Computed values

We ran r2SCAN+rVV10 with HSE06 band edges on BaAs2 (Pc) and found that its Fermi-level limit for hole doping measured upward from the top of the valence band is -0.10 eV and its EC − EF at the n-type dopability limit is -0.19 eV.
We ran r2SCAN with HSE06 band edges on ZnCN2 (I-42d) and found that its Fermi-level limit for hole doping measured upward from the top of the valence band is 1.35 eV and its EC − EF at the n-type dopability limit is 0.80 eV.
When Nb3TaLi4O12 (R3) is calculated with r2SCAN with HSE06 band edges (remark: only lower bounds), the Fermi-level limit for hole doping measured upward from the top of the valence band is 2.22 eV and the EC − EF at the n-type dopability limit is 0.53 eV.
We ran r2SCAN with HSE06 band edges on ordered Mg0.5Zn0.5O (P3m1) and found that its Fermi-level limit for hole doping measured upward from the top of the valence band is 0.22 eV and its EC − EF at the n-type dopability limit is -1.26 eV.
We ran r2SCAN with HSE06 band edges on Cu2Sr4O7 (P2_1/c) and found that its Fermi-level limit for hole doping measured upward from the top of the valence band is 0.80 eV and its EC − EF at the n-type dopability limit is -0.73 eV.
We ran r2SCAN+rVV10 with HSE06 band edges on AuK5P2 (P6_3/mmc) and found that its Fermi-level limit for hole doping measured upward from the top of the valence band is 0.21 eV.
We ran r2SCAN with HSE06 band edges on Zr2CaTeO8 (Cmmm) and found that its Fermi-level limit for hole doping measured upward from the top of the valence band is 1.84 eV and its EC − EF at the n-type dopability limit is 0.92 eV.
We ran r2SCAN with HSE06 band edges on LaGeBO5 (P31) and found that its Fermi-level limit for hole doping measured upward from the top of the valence band is 1.48 eV and its EC − EF at the n-type dopability limit is 1.94 eV.
When SrK2P4O12 (I-4) is calculated with r2SCAN with HSE06 band edges (remark: only lower bounds), the Fermi-level limit for hole doping measured upward from the top of the valence band is 1.78 eV and the EC − EF at the n-type dopability limit is 2.60 eV.
When Cu2ZnSiTe3S (Cm) is calculated with r2SCAN with HSE06 band edges, the Fermi-level limit for hole doping measured upward from the top of the valence band is -0.16 eV and the EC − EF at the n-type dopability limit is 0.78 eV.
We ran r2SCAN with HSE06 band edges on ZrCuKS3 (Cmcm) (remark: only lower bounds) and found that its Fermi-level limit for hole doping measured upward from the top of the valence band is -0.55 eV and its EC − EF at the n-type dopability limit is -0.14 eV.
When FeSbSe (P2_1/c) is calculated with r2SCAN with HSE06 band edges, the Fermi-level limit for hole doping measured upward from the top of the valence band is 0.10 eV and the EC − EF at the n-type dopability limit is -0.07 eV.
We ran r2SCAN with HSE06 band edges on Sr5Ge2N6 (C2/c) and found that its Fermi-level limit for hole doping measured upward from the top of the valence band is 0.93 eV and its EC − EF at the n-type dopability limit is -0.41 eV.
We ran r2SCAN with HSE06 band edges on TaScO4 (Pnc2) and found that its Fermi-level limit for hole doping measured upward from the top of the valence band is 2.13 eV and its EC − EF at the n-type dopability limit is 0.43 eV.
When tetragonal GeO2 is calculated with r2SCAN with HSE06 band edges, the Fermi-level limit for hole doping measured upward from the top of the valence band is 0.46 eV.
When θ-Al2O3 (C2/m) is calculated with r2SCAN with HSE06 band edges (remark: only lower bounds), the Fermi-level limit for hole doping measured upward from the top of the valence band is 0.48 eV and the EC − EF at the n-type dopability limit is 0.47 eV.